Computed values

MoSe2 (bottom)/H-MoSTe (top) bilayer with AbA CaC stacking and Te-Mo-S planes in ascending order, stacking written from the bottom layer up, anion sites capitalized, lattice mismatch fully accommodated by strain | HSE06-D3(BJ) on r2SCAN+rVV10 geometries (remark: not checked against measurements) | potential step ΔV (upper minus lower vacuum) -1454.3 mV
surface-hydroxylated m-HfO2(001) (7.6 OH_br/nm²), surface Hf atom (bonded to 6 O, and to O of the adsorbate; 1.0 Å below the adsorbate-free surface's top heavy atom) beside the adsorbed product of the step O-Hf(C5H5)(NMe2)2* + H2O → O-Hf(C5H5)(NMe2)(OH)* + HNMe2 (earlier: HfCp(NMe2)3 binds at O-H and loses NMe2 as HNMe2), θ = 0.95 nm⁻² | HSE06 ΔSCF on r2SCAN+rVV10 geometries (remark: its lab check passed, but had no case like this; its calibration, in a metal, may not carry over; the product may have lower forms; less sure for a transition metal in a compound) | Hf 4f7/2 core-level binding energy (CLBE, from the surface's pre-adsorption vacuum level, aligned to one measured peak) 21.44 eV